DFT results

Mg-Rh-Zn compound MgRhZn, (001) surface slab, thickness ≈ 14 Å, indices referred to the ordered cell
functional: DFT (r2SCAN)
N(E) within ~0.2 eV of EF: 0.441 states/eV per atom

Co-Rh-Al compound CoRh7Al8 (space group Cmmm, #65), middle impurity pair
functional: HISS
N(E) within ~0.4 eV of EF: 0.183 states/eV per atom

D019 WIr3 (space group P63/mmc), (10-11) surface, 16.1 Å film
functional: DFT (r2SCAN)
surface energy σ: 3.46 J m⁻²

alpha-V2Cu3O8, (0 0 1) face, 18.2 Å slab
functional: DFT (PBEsol)
remark: doubtful
workfunction: 6.50 eV

quartz (SiO2) (space group P3_221, #154), rhenium on the silicon site (Re_{Si}), on 1 of 9 sublattice sites
functional: hybrid DFT (HSE06)
remark: doubtful: differences from other cells or methods may come from unequal k-meshes, smearings or other settings
max. atomic spin moment ms: 0.513 μB

Sc2HfGa (space group P4/mmm)
functional: PET-MAD-S 1.6 (machine-learned potential)
C44: 72.72 GPa
Poisson's ratio (Voigt–Reuss–Hill average): 0.273
longitudinal wave speed cL in a polycrystal: 4.405 km s⁻¹
polycrystalline transverse sound velocity: 2.461 km s⁻¹
θD from the mean sound velocity: 295.5 K

Pd2Ge2SeS (space group P2_1, #4)
functional: PET-OMat-S (machine-learned potential)
bulk modulus B0: 100 GPa

V-Cr-Pd compound V3Cr3Pd2 (space group R32, #155)
functional: DFT (PBEsol)
average volume per atom: 12.9 A^3/atom